With r2SCAN meta-GGA, we obtain for monoclinic In-Pd-Sn-Pb compound In4Pd6SnPb (space group #12) (+1% biaxial strain in the (100) plane) a longest distance from Pd to its first shell of neighbours of 3.614 Å and a strain normal to the (100) plane of -1.062 %. With r2SCAN meta-GGA, we obtain for orthorhombic Pd-Zn compound Pd5Zn3 (space group #65) a longest distance from Pd to its first shell of neighbours of 3.032 Å. With r2SCAN meta-GGA, we obtain for PtPd2Zn6 (space group C2/m) (-0.75% biaxial strain in the (001) plane) a longest distance from Pd to its first shell of neighbours of 2.866 Å and a strain normal to the (001) plane of 1.234 %. With r2SCAN meta-GGA, we obtain for monoclinic platinum palladium vanadium silicide (PtPdV6Si4) (space group #6) (-3% uniaxial strain along [010]) a longest distance from Pd to its first shell of neighbours of 2.971 Å and a mean transverse strain of 1.645 %. Calculations on orthorhombic BaSrPdAg3Ga4 (space group #24) (+3% uniaxial strain along [001]) with r2SCAN meta-GGA yield a longest distance from Pd to its first shell of neighbours of 2.587 Å and a mean transverse strain of -1.269 %. Calculations on MnP-type PdGe with r2SCAN meta-GGA yield a longest distance from Pd to its first shell of neighbours of 2.987 Å. With HSE06+D3, we obtain for triclinic C6H12N2PdS4 (space group #2) (at 6 GPa) a longest distance from Pd to its first shell of neighbours of 2.317 Å and a change in volume of -22.05 %. Calculations on orthorhombic Co-Pd-Ni compound Co3Pd4Ni (space group #25) (+1% uniaxial strain along [010]) with DFT (PBEsol) yield a longest distance from Pd to its first shell of neighbours of 2.680 Å and a mean transverse strain of -0.289 %. Calculations on monoclinic C6H16I2N2Pd (space group #15) (at 1 GPa) with r2SCAN+rVV10 yield a longest distance from Pd to its first shell of neighbours of 2.125 Å and a change in volume of -5.959 %. With r2SCAN meta-GGA, we obtain for orthorhombic niobium palladium silicide (NbPdSi) (space group #62) (+1.2% biaxial strain in the (010) plane) a longest distance from Pd to its first shell of neighbours of 2.515 Å and a strain normal to the (010) plane of -1.480 %. With r2SCAN+D3(BJ), we obtain for monoclinic PdHF6 (space group #12) (-1.5% biaxial strain in the (001) plane) a longest distance from Pd to its first shell of neighbours of 1.938 Å and a strain normal to the (001) plane of 0.497 %. With r2SCAN meta-GGA, we obtain for monoclinic scandium palladium silicide (Sc2PdSi2) (space group #12) (+2.4% uniaxial strain along [001]) a longest distance from Pd to its first shell of neighbours of 2.579 Å and a mean transverse strain of -0.547 %. With r2SCAN+rVV10, we obtain for monoclinic hafnium palladium selenide (HfPd2Se6) (space group #12) (+1% biaxial strain in the (010) plane) a longest distance from Pd to its first shell of neighbours of 2.571 Å and a strain normal to the (010) plane of -0.328 %. Calculations on monoclinic Ag-Pd-Sn compound Ag3Pd2Sn (space group #5) (at 5 GPa) with r2SCAN meta-GGA yield a longest distance from Pd to its first shell of neighbours of 2.910 Å and a change in volume of -3.675 %. Calculations on monoclinic Pd-Sn-Pb compound Pd8Sn3Pb (space group #6) (-2% uniaxial strain along [100]) with r2SCAN meta-GGA yield a longest distance from Pd to its first shell of neighbours of 3.269 Å. Calculations on orthorhombic Pt-Pd-Al compound PtPd2Al (space group #69) (-1% uniaxial strain along [100]) with r2SCAN meta-GGA yield a longest distance from Pd to its first shell of neighbours of 3.110 Å and a mean transverse strain of 0.444 %. Calculations on TiPd3 (space group Pmmn) (+1.5% biaxial strain in the (001) plane) with r2SCAN meta-GGA yield a longest distance from Pd to its first shell of neighbours of 2.826 Å and a strain normal to the (001) plane of -1.459 %. Calculations on orthorhombic V-Pd compound VPd2 (space group #71) with r2SCAN meta-GGA yield a longest distance from Pd to its first shell of neighbours of 2.788 Å. Calculations on orthorhombic palladium sulfide (Pd3S) (space group #63) (+2% biaxial strain in the (010) plane) with r2SCAN meta-GGA yield a longest distance from Pd to its first shell of neighbours of 2.430 Å and a strain normal to the (010) plane of -1.808 %. With r2SCAN meta-GGA, we obtain for orthorhombic Ta-Ti-Nb-Pd compound TaTiNb5Pd (space group #71) a longest distance from Pd to its first shell of neighbours of 2.823 Å. Calculations on orthorhombic Pd-Sn compound PdSn3 (space group #64) (-1% biaxial strain in the (001) plane) with r2SCAN meta-GGA yield a longest distance from Pd to its first shell of neighbours of 2.945 Å and a strain normal to the (001) plane of 0.772 %. Calculations on orthorhombic Pt-Pd-Co compound Pt5PdCo6 (space group #71) (+1.6% biaxial strain in the (001) plane) with DFT (PBEsol) yield a longest distance from Pd to its first shell of neighbours of 2.667 Å and a strain normal to the (001) plane of -1.719 %.